formula	symmetry	lab value	method	remark	result
Ru$_{4}$Rh$_{5}$	I4/mmm	-	PET-OMAD-S (machine-learned potential)	-	G$_{VRH}$ 191.8 GPa; E$_{VRH}$ 471.9 GPa; elastic constant C$_{11}$ 558.6 GPa; elastic constant C$_{12}$ 131.6 GPa; elastic constant C$_{13}$ 184.7 GPa; elastic constant C$_{33}$ 503.8 GPa
SrCaGe	P4/nmm	-	PBEsol	-	G$_{VRH}$ 19.60 GPa; E$_{VRH}$ 49.12 GPa; elastic constant C$_{11}$ 65.59 GPa; elastic constant C$_{12}$ 4.10 GPa; elastic constant C$_{13}$ 25.33 GPa; elastic constant C$_{33}$ 61.04 GPa
Mg$_{2}$SiGeO$_{6}$	C2/m	-	MACE-MPA-0 (machine-learned potential)	-	G$_{VRH}$ 78.32 GPa; E$_{VRH}$ 205.7 GPa; highest Γ-point phonon frequency of the simulation cell 749.1 cm⁻¹; mixing energy relative to MgSiO$_{3}$ and MgGeO$_{3}$ in the Cmcm structure 5.253 meV/atom; VRH Poisson's ratio 0.313; longitudinal wave velocity of the polycrystalline aggregate 7.940 km s⁻¹
Ni$_{3}$AgSn$_{3}$	Cm	-	PET-OMat-S (machine-learned potential)	-	G$_{VRH}$ 30.44 GPa; E$_{VRH}$ 82.66 GPa; VRH Poisson's ratio 0.358; longitudinal wave velocity of the polycrystalline aggregate 3.995 km s⁻¹; polycrystalline transverse sound velocity 1.880 km s⁻¹; Debye temperature (elastic) 242.0 K
GeS2	P42/nmc	GeS2 (amorphous): shear modulus = 8.9 GPa, Young's modulus = 20 GPa	MACE-MPA-0+D3(BJ) (machine-learned potential)	-	G$_{VRH}$ 9.60 GPa; E$_{VRH}$ 24.43 GPa; elastic constant C$_{11}$ 105.8 GPa; elastic constant C$_{12}$ 3.75 GPa; elastic constant C$_{13}$ 3.34 GPa; elastic constant C$_{33}$ 9.53 GPa
MnFe$_{2}$CoNi$_{2}$	P4mm	-	MEAM (force field)	-	G$_{VRH}$ 63.71 GPa; E$_{VRH}$ 171.1 GPa; elastic constant C$_{11}$ 308.7 GPa; elastic constant C$_{12}$ 86.92 GPa; elastic constant C$_{13}$ 143.5 GPa; elastic constant C$_{33}$ 262.0 GPa
FeRuCo$_{8}$Cu$_{6}$	Fmmm	-	SevenNet-0 (machine-learned potential)	-	G$_{VRH}$ 42.52 GPa; E$_{VRH}$ 118.2 GPa; highest Γ-point phonon frequency of the simulation cell 255.2 cm⁻¹; mixing energy relative to RuCo$_{4}$Cu$_{3}$ and FeCo$_{4}$Cu$_{3}$ in the Pmmm structure 2.084 meV/atom; VRH Poisson's ratio 0.390; longitudinal wave velocity of the polycrystalline aggregate 5.112 km s⁻¹
Yb4H4BrCl3	I4mm	-	HSE06	-	G$_{VRH}$ 13.93 GPa; E$_{VRH}$ 33.02 GPa; mixing energy relative to YbHCl and YbHBr in the P4/nmm structure 6.462 meV/atom; VRH Poisson's ratio 0.186; longitudinal wave velocity of the polycrystalline aggregate 2.354 km s⁻¹; polycrystalline transverse sound velocity 1.462 km s⁻¹
Sr2CoPtO6	I4/m	-	MACE-MPA-0 (machine-learned potential)	doubtful: it relaxed to a cell whose proportions differ from the given one's by over 8%	G$_{VRH}$ 13.33 GPa; E$_{VRH}$ 38.45 GPa; elastic constant C$_{11}$ 157.6 GPa; elastic constant C$_{12}$ 60.87 GPa; elastic constant C$_{13}$ 101.4 GPa; elastic constant C$_{33}$ 178.8 GPa
Ag4CdHgSi2Se2Te6	Cm	-	MACE-MPA-0+D3(BJ) (machine-learned potential)	-	G$_{VRH}$ 10.07 GPa; E$_{VRH}$ 28.08 GPa; highest Γ-point phonon frequency of the simulation cell 356.7 cm⁻¹; mixing energy relative to Ag$_{2}$CdSiSeTe$_{3}$ and Ag$_{2}$HgSiSeTe$_{3}$ in the P1 structure 0.001 meV/atom; VRH Poisson's ratio 0.394; longitudinal wave velocity of the polycrystalline aggregate 3.085 km s⁻¹
K$_{2}$AgAuSeS	Cm	-	MACE-MPA-0 (machine-learned potential)	-	G$_{VRH}$ 14.69 GPa; E$_{VRH}$ 38.13 GPa; highest Γ-point phonon frequency of the simulation cell 241.3 cm⁻¹; mixing energy relative to K$_{2}$AgAuS$_{2}$ and K$_{2}$AgAuSe$_{2}$ in the P$\bar{6}$m2 structure -0.442 meV/atom; VRH Poisson's ratio 0.298; longitudinal wave velocity of the polycrystalline aggregate 3.207 km s⁻¹
FePdNi	I4mm	-	PET-OMat-S (machine-learned potential)	-	G$_{VRH}$ 68.51 GPa; E$_{VRH}$ 178.9 GPa; elastic constant C$_{11}$ 262.2 GPa; elastic constant C$_{12}$ 66.60 GPa; elastic constant C$_{13}$ 128.5 GPa; elastic constant C$_{33}$ 210.4 GPa